Calculated properties

With r²SCAN molecular dynamics, we obtain for the recoil ejection of H from the surface of hydroxylated monoclinic HfO2 (-111) with terminal and bridging OH densities of 2.3 and 2.3 nm⁻² (momentum imparted along the outward normal to the topmost atom, H, held to the surface by 1 H-O bond, 1.31 nm² surface cell at 0 K) (remark: not checked against measurements) an outward kinetic energy left to the H once it has escaped (estimated after a recoil of 5.892 eV) of 0.17 eV and an outward kinetic energy left to the H once it has escaped (estimated after a recoil of 7.362 eV) of 1.86 eV.
With r²SCAN ΔSCF on r²SCAN+rVV10 geometries, we obtain for an O atom (in C3H7O2V; bonded to C and V; accepting an H bond from O) of the adsorbed product of the step O-VO(OiPr)2* + H → O-VO(OiPr)* + iPrOH (earlier: VO(OiPr)3 binds at O-H and loses OiPr as iPrOH) on α-cristobalite SiO2(101) with 4.9 single silanols per nm² (coverage 0.61 per nm²) (remark: not checked against measurements; the product may have lower forms) a core-level O 1s binding-energy shift (relative to O bonded to C and V in gaseous VO(OiPr)3) of -0.35 eV, an initial-state part of the O 1s shift (relative to O bonded to C and V in gaseous VO(OiPr)3) of -0.01 eV and a final-state (screening) part of the O 1s shift (relative to O bonded to C and V in gaseous VO(OiPr)3) of -0.34 eV.